Computed values

Crystal  Space group  Method  Remark  KTaO3–KBiO3 mixing energy (Pm-3m endmembers as reference) [meV per atom]
K2TaBiO6  Fm-3m, cubic  SevenNet-l3i5 (machine-learned potential)  doubtful: the cell and its end members may not have kept one structure  2.089